Calculated properties

triclinic Mg(HF)₂(AsF₆)₂ in P-1 was studied in hybrid DFT (HSE06), where its calculated minimum direct band gap equals 7.98 eV and its calculated fundamental gap including spin–orbit effects equals 7.96 eV. Within hybrid DFT (HSE06), triclinic (NH₄)₂Co[B₆O₇(OH)₆]₂·4H₂O in P-1 is found to have a calculated minimum direct band gap of 5.14 eV. monoclinic Lu₂GeO₅ in C2/c was studied in DFT (r2SCAN), where its calculated minimum direct band gap equals 4.32 eV. orthorhombic Rb₇K₅O₆ in Amm2 was studied in hybrid DFT (HSE06), where its calculated minimum direct band gap equals 1.91 eV and its calculated fundamental gap including spin–orbit effects equals 1.81 eV. Within DFT (r2SCAN), CsIrPbH6 in P3m1 is found to have a calculated minimum direct band gap of 2.53 eV and a calculated fundamental gap including spin–orbit effects of 2.18 eV. Within hybrid DFT (HSE06), Cs2AgAuTe2 in P-6m2 is found to have a calculated minimum direct band gap of 0.24 eV, a calculated fundamental gap including spin–orbit effects of 0.10 eV and a calculated lowest direct energy gap with spin–orbit effects of 0.10 eV. Rb2AcOsO6 in Fm-3m was studied in hybrid DFT (HSE06), where its calculated minimum direct band gap equals 1.17 eV. ScMoO4 in Pbcn was studied in hybrid DFT (HSE06), where its calculated minimum direct band gap equals 1.53 eV. trigonal Rb₂Bi₂Ga₂O₇ in P-3m1 was studied in DFT (r2SCAN), where its calculated minimum direct band gap equals 3.80 eV and its calculated fundamental gap including spin–orbit effects equals 3.67 eV. Within hybrid DFT (HSE06), NaNb13O33 in C2/m is found to have a calculated minimum direct band gap of 3.64 eV and a calculated fundamental gap including spin–orbit effects of 3.18 eV. monoclinic ThI₃Cl in C2/m was studied in hybrid DFT (HSE06), where its calculated minimum direct band gap equals 3.53 eV, its calculated fundamental gap including spin–orbit effects equals 3.32 eV and its calculated lowest direct energy gap with spin–orbit effects equals 3.44 eV. Within hybrid DFT (HSE06), monoclinic Sr₃Ca₂Bi₄ in P2₁/c is found to have a calculated minimum direct band gap of 0.48 eV, a calculated fundamental gap including spin–orbit effects of 0.23 eV and a calculated lowest direct energy gap with spin–orbit effects of 0.36 eV. Within hybrid DFT (HSE06), monoclinic NdCuSe₂ in P2₁/c (remark: 4f levels left out) is found to have a calculated minimum direct band gap of 1.61 eV. monoclinic CoSnS in P2₁/c was studied in hybrid DFT (HSE06), where its calculated minimum direct band gap equals 0.73 eV, its calculated fundamental gap including spin–orbit effects equals 0.42 eV and its calculated lowest direct energy gap with spin–orbit effects equals 0.73 eV. In experiments on CuHgSCl (orthorhombic), the band gap is 1.52 eV (298 K). Within hybrid DFT (HSE06), orthorhombic CuHgSCl in Pmma is found to have a calculated minimum direct band gap of 2.16 eV, a calculated fundamental gap including spin–orbit effects of 2.06 eV and a calculated lowest direct energy gap with spin–orbit effects of 2.16 eV. monoclinic Cd₂Sn₂AsP₃ in C2 was studied in hybrid DFT (HSE06), where its calculated minimum direct band gap equals 0.97 eV, its calculated fundamental gap including spin–orbit effects equals 0.94 eV and its calculated lowest direct energy gap with spin–orbit effects equals 0.94 eV.